DFT (r2SCAN) run on GaRhRuMn in F-43m finished: ε2 at 0.5 eV excluding the intraband (Drude) term = 37, ε2 at 0.75 eV excluding the intraband (Drude) term = 32, ε2 at 1 eV excluding the intraband (Drude) term = 39, ε2 at 1.25 eV excluding the intraband (Drude) term = 31, ε2 at 1.5 eV excluding the intraband (Drude) term = 31, ε2 at 2 eV excluding the intraband (Drude) term = 23
DFT (r2SCAN) run on Sr2Cu3Au in Fmmm finished: ε2 at 0.5 eV excluding the intraband (Drude) term = 43, ε2 at 0.75 eV excluding the intraband (Drude) term = 25, ε2 at 1 eV excluding the intraband (Drude) term = 9.6, ε2 at 1.25 eV excluding the intraband (Drude) term = 10, ε2 at 1.5 eV excluding the intraband (Drude) term = 15, ε2 at 2 eV excluding the intraband (Drude) term = 10
DFT (r2SCAN) run on Sc4As2SeS in P2/m finished: ε2 at 0.5 eV excluding the intraband (Drude) term = 4.1, ε2 at 0.75 eV excluding the intraband (Drude) term = 2.6, ε2 at 1 eV excluding the intraband (Drude) term = 1.5, ε2 at 1.25 eV excluding the intraband (Drude) term = 1.2, ε2 at 1.5 eV excluding the intraband (Drude) term = 2.2, ε2 at 2 eV excluding the intraband (Drude) term = 5.0
DFT (r2SCAN) run on MnFe2Sn3 in Cmmm finished: ε2 at 3 eV excluding the intraband (Drude) term = 10, ε2 at 5 eV excluding the intraband (Drude) term = 12
DFT (r2SCAN) run on Ga4Pd3Ca2 in Fmmm finished: ε2 at 0.5 eV excluding the intraband (Drude) term = 88, ε2 at 0.75 eV excluding the intraband (Drude) term = 63, ε2 at 1 eV excluding the intraband (Drude) term = 47, ε2 at 1.25 eV excluding the intraband (Drude) term = 36, ε2 at 1.5 eV excluding the intraband (Drude) term = 27, ε2 at 2 eV excluding the intraband (Drude) term = 14
DFT (r2SCAN) run on Au4SrSb in F-43m finished: ε2 at 3 eV excluding the intraband (Drude) term = 15, ε2 at 5 eV excluding the intraband (Drude) term = 6.8
DFT (r2SCAN) run on Sn2Al2KRb in P4mm finished: ε2 at 0.5 eV excluding the intraband (Drude) term = 2.8, ε2 at 0.75 eV excluding the intraband (Drude) term = 4.2, ε2 at 1 eV excluding the intraband (Drude) term = 4.0, ε2 at 1.25 eV excluding the intraband (Drude) term = 3.6, ε2 at 1.5 eV excluding the intraband (Drude) term = 2.5, ε2 at 2 eV excluding the intraband (Drude) term = 19
DFT (r2SCAN) run on EuAg4In8 in I4/mmm finished: ε2 at 3 eV excluding the intraband (Drude) term = 10, ε2 at 5 eV excluding the intraband (Drude) term = 2.5
DFT (r2SCAN) run on BaMo6S8 in R-3 finished: ε2 at 3 eV excluding the intraband (Drude) term = 14, ε2 at 5 eV excluding the intraband (Drude) term = 10
DFT (r2SCAN) run on IrMg8 in I4/mmm finished: ε2 at 0.5 eV excluding the intraband (Drude) term = 103, ε2 at 0.75 eV excluding the intraband (Drude) term = 77, ε2 at 1 eV excluding the intraband (Drude) term = 48, ε2 at 1.25 eV excluding the intraband (Drude) term = 32, ε2 at 1.5 eV excluding the intraband (Drude) term = 25, ε2 at 2 eV excluding the intraband (Drude) term = 21
DFT (r2SCAN) run on InCuHo in P-62m finished: ε2 at 3 eV excluding the intraband (Drude) term = 13, ε2 at 5 eV excluding the intraband (Drude) term = 6.2
DFT (r2SCAN) run on BiMg3N in C2/m finished: ε2 at 0.5 eV excluding the intraband (Drude) term = 7.9, ε2 at 0.75 eV excluding the intraband (Drude) term = 16, ε2 at 1 eV excluding the intraband (Drude) term = 19, ε2 at 1.25 eV excluding the intraband (Drude) term = 15, ε2 at 1.5 eV excluding the intraband (Drude) term = 13, ε2 at 2 eV excluding the intraband (Drude) term = 10
DFT (r2SCAN) run on Be9Nb2Hf in R-3m finished: ε2 at 3 eV excluding the intraband (Drude) term = 18, ε2 at 5 eV excluding the intraband (Drude) term = 7.7
DFT (r2SCAN) run on RuY4Se3 in Cmmm finished: ε2 at 0.5 eV excluding the intraband (Drude) term = 17, ε2 at 0.75 eV excluding the intraband (Drude) term = 8.5, ε2 at 1 eV excluding the intraband (Drude) term = 3.8, ε2 at 1.25 eV excluding the intraband (Drude) term = 2.7, ε2 at 1.5 eV excluding the intraband (Drude) term = 4.2, ε2 at 2 eV excluding the intraband (Drude) term = 6.4
DFT (r2SCAN) run on Ta2Mo3 in P4/mmm finished: ε2 at 3 eV excluding the intraband (Drude) term = 20, ε2 at 5 eV excluding the intraband (Drude) term = 18
DFT (r2SCAN) run on CuIr4Y5 in P4/mmm finished: ε2 at 3 eV excluding the intraband (Drude) term = 7.7, ε2 at 5 eV excluding the intraband (Drude) term = 13